First-principles data

We ran DFT (PBEsol) on CaScAu<sub>2</sub>Ga<sub>2</sub> (No. 164) and found that its incompressibility is 78 GPa.
When magnesium tin nitride (No. 141) is calculated with HSE06 hybrid DFT, the incompressibility is 177 GPa.
We ran r2SCAN meta-GGA on NbCu (P4/mmm) and found that its incompressibility is 174 GPa.
When Ti<sub>4</sub>RuAlC<sub>2</sub> (No. 187) is calculated with DFT (PBEsol), the incompressibility is 177 GPa.
We ran SevenNet-0 (machine-learned potential) on InSnF<sub>5</sub> (No. 71) and found that its incompressibility is 33 GPa.
When Sn3Si5 (I-42m) is calculated with DFT (PBEsol), the incompressibility is 69 GPa.
When HfTaIn4 (P4/mmm) is calculated with DFT (PBEsol), the incompressibility is 94 GPa.
When RbK₂H₃ (No. 71) is calculated with DFT (PBEsol), the incompressibility is 12 GPa.
When Pb<sub>3</sub>Ge<sub>5</sub> (No. 38) is calculated with PET-OMat-S (machine-learned potential) (remark: doubtful: it relaxed to a cell whose proportions differ from the given one's by over 8%), the incompressibility is 39 GPa.
We ran Stillinger-Weber (force field) on Cd6S3Se2Te (R3m) and found that its incompressibility is 55 GPa.
When Rb2AgInBr4 (P2/m) is calculated with MACE-MPA-0 (machine-learned potential), the incompressibility is 12 GPa.
When HfPd<sub>2</sub>Au (No. 139) is calculated with PET-OMat-S (machine-learned potential), the incompressibility is 170 GPa.
We ran SevenNet-l3i5+D3(BJ) (machine-learned potential) on LuBiO<sub>2</sub>I<sub>2</sub> (No. 99) and found that its incompressibility is 36 GPa.
We ran MACE-MPA-0 (machine-learned potential) on NbAu<sub>6</sub>Ga (No. 123) and found that its incompressibility is 130 GPa.
When RuCoNiAl3 (P4mm) is calculated with HSE06 hybrid DFT, the incompressibility is 194 GPa.
When TiWP<sub>2</sub> (No. 164) is calculated with DFT (PBEsol), the incompressibility is 198 GPa.
When BaIn<sub>2</sub> (No. 194) is calculated with HSE06 hybrid DFT, the incompressibility is 33 GPa.
When WSi (No. 198) is calculated with PET-OMAD-S (machine-learned potential), the incompressibility is 233 GPa.
We ran r2SCAN meta-GGA on Pt<sub>4</sub>SO<sub>3</sub> (No. 121) and found that its incompressibility is 186 GPa.
When KGaSe<sub>2</sub> (No. 140) is calculated with PET-MAD-S 1.6 (machine-learned potential), the incompressibility is 26 GPa.
When chalcopyrite CuBS<sub>2</sub> is calculated with DFT (PBEsol), the incompressibility is 127 GPa.
We ran DFT (PBEsol) on SrCaLa<sub>2</sub>Cu (No. 123) and found that its incompressibility is 29 GPa.
When Ag<sub>3</sub>NbS<sub>4</sub> (No. 217) is calculated with DFT (PBEsol) (remark: doubtful: the cell is unstable against strain in DFT), the incompressibility is 70 GPa.
When TiTaCr<sub>4</sub> (No. 216) is calculated with DFT (PBEsol), the incompressibility is 239 GPa.
When CuSbTe (No. 62) is calculated with PET-OMAD-S (machine-learned potential), the incompressibility is 50 GPa.
We ran SevenNet-0 (machine-learned potential) on IrRhIn<sub>2</sub> (No. 123) and found that its incompressibility is 168 GPa.
When Nb<sub>4</sub>Co (No. 87) is calculated with PET-OMat-S (machine-learned potential), the incompressibility is 180 GPa.
When BTeF (No. 160) is calculated with PET-MAD-S 1.6+D3(BJ) (machine-learned potential), the incompressibility is 33 GPa.
We ran DFT (PBEsol) on HfTaGa (No. 69) and found that its incompressibility is 164 GPa.
We ran r2SCAN meta-GGA on CsRb<sub>3</sub>TlBr<sub>5</sub> (No. 1) and found that its incompressibility is 14 GPa.
When TaCuGa<sub>2</sub> (No. 123) is calculated with r2SCAN meta-GGA, the incompressibility is 160 GPa.
When MoRu<sub>2</sub>Al (No. 123) is calculated with DFT (PBEsol), the incompressibility is 264 GPa.